formula & space group & system & functional & remark & ΔE referenced to Cm (form 1) [meV atom⁻¹] \\
\hline
CdZnO2 & P3m1 & - & r²SCAN & - & 18.03 \\
InGaAlSb₃ & Cm & initial structure: Cm (No. 8), variant 2 & LAK & doubtful: it includes the strain energy of another functional's geometry & -6.08 \\